SrCuTeF in P4/nmm, no. 129 by the study of doping limits (r2SCAN, against HSE06's band edges) → n-type doping limit below the conduction-band bottom 1.99 eV, p-type doping limit above the valence-band top -0.61 eV